DFT results

Within MS1, NiPd3Cu2Sn2 (Pmmm) (remark: doubtful: it includes the strain energy of another functional's geometry) is found to have a formation energy of -0.31 eV per atom.
Within PET-OMat-S (machine-learned potential), NiPtBi2 (P-3m1) is found to have a formation energy of -0.14 eV per atom.
Within PET-OMat-S (machine-learned potential), Sc2Zn (I4/mmm) is found to have a formation energy of -0.23 eV per atom.
Within DFT-HSE06, Ag2HfS2Se (C2/m) is found to have a formation energy of -0.87 eV per atom.
Within DFT (LDA), Cs3Rb2I5 (C2/m) (remark: doubtful: it includes the strain energy of another functional's geometry) is found to have a formation energy of -1.82 eV per atom.
Within BEEF-vdW, ZrSn2Se6 (R-3) (remark: doubtful: it includes the strain energy of another functional's geometry) is found to have a formation energy of -0.58 eV per atom.
Nb2BAs (P63/mmc) was studied in DFT-PBEsol, where its formation energy equals -0.76 eV per atom.
Within DFT (LDA), Pt7Ag4 (C2/m) (remark: doubtful: it includes the strain energy of another functional's geometry) is found to have a formation energy of 0.01 eV per atom.
Within DFT-r2SCAN, Fe2CoAl (F-43m) (remark: doubtful) is found to have a formation energy of -0.23 eV per atom.
Hf2IrPd (Cmcm) was studied in r²SCAN+SOC (remark: doubtful: it includes the strain energy of another functional's geometry), where its formation energy equals -0.88 eV per atom.
NbRu2Fe (P4/mmm) was studied in SevenNet-l3i5 (machine-learned potential), where its formation energy equals -0.06 eV per atom.
orthorhombic indium(II) sulfide was studied in PET-MAD-S 1.6 (machine-learned potential), where its formation energy equals -0.72 eV per atom. In the lab, it shows a formation enthalpy of -32 kcal/mol, or -0.694 eV/atom (298 K).
Sc3HfC2Sb2 (P3m1) was studied in DFT-r2SCAN, where its formation energy equals -0.90 eV per atom.
Hf3TiN (Amm2) was studied in DFT-PBEsol (remark: doubtful: it relaxed to a cell whose proportions differ from the given one's by over 8%), where its formation energy equals -0.77 eV per atom.
Within vdW-DF-cx, NaAg4Cl5 (I4/mmm) (remark: doubtful: it includes the strain energy of another functional's geometry) is found to have a formation energy of -0.88 eV per atom.
Within DFT (LDA), Ca2AlGa7 (C222) (remark: doubtful: it includes the strain energy of another functional's geometry) is found to have a formation energy of -0.40 eV per atom.
La3GaO (C2/m) was studied in DFT-PBEsol, where its formation energy equals -1.33 eV per atom.
Within DFT-r2SCAN, Ti2RuNiSb2 (I-42d) is found to have a formation energy of -0.70 eV per atom.
gallium orthoniobate (GaNbO4) (Pnc2) was studied in DFT-HSE06, where its formation energy equals -2.45 eV per atom.
An atomically thin sheet of W2Mo3Se10 (Cm) (1 layer) was studied in HSE06+D3(BJ) (remark: doubtful: it includes the strain energy of another functional's geometry), where its formation energy equals -0.53 eV per atom.
ScInS2 (P6_3/mmc) was studied in PET-OMat-S (machine-learned potential), where its formation energy equals -1.32 eV per atom.
Within r²SCAN+SOC, Sc6Bi3Te2S (C2/m) (remark: doubtful: it includes the strain energy of another functional's geometry) is found to have a formation energy of -1.16 eV per atom.
RhCu5Al6 (Cmmm) was studied in optB88-vdW (remark: doubtful: it includes the strain energy of another functional's geometry), where its formation energy equals -0.32 eV per atom.
Within rev-vdW-DF2, W4Sn2Te7SSe4 (P1) is found to have a formation energy of -0.12 eV per atom.
GeSiO4 (P-421m) was studied in revTPSS (remark: doubtful: it includes the strain energy of another functional's geometry), where its formation energy equals -2.19 eV per atom.
Within DFT (LDA), a sheet of In2SiS3 (P-1) (1 layer) (remark: doubtful: it includes the strain energy of another functional's geometry) is found to have a formation energy of -0.47 eV per atom.
NiCu2Sn4 (C2/m) was studied in vdW-DF2 (remark: doubtful: it includes the strain energy of another functional's geometry), where its formation energy equals 0.26 eV per atom.
Within optPBE-vdW, W4Se2STe5 (Cm) (remark: doubtful: it includes the strain energy of another functional's geometry) is found to have a formation energy of -0.24 eV per atom.
Within PET-OMAD-S (machine-learned potential), Cs2Rb2HgBi2 (R-3m) is found to have a formation energy of -0.40 eV per atom.
TiNb3C2P2 (P3m1) was studied in DFT-HSE06 (remark: doubtful: it includes the strain energy of another functional's geometry), where its formation energy equals -1.03 eV per atom.
copper(II) metasilicate (CuSiO3) (Pmma) was studied in MACE-MPA-0 (machine-learned potential) (remark: not the ground state; doubtful: it includes the strain energy of another functional's geometry), where its formation energy equals -1.96 eV per atom.
Within DFT (LDA), CrMoCN (P3m1) (remark: doubtful: it includes the strain energy of another functional's geometry) is found to have a formation energy of -0.47 eV per atom.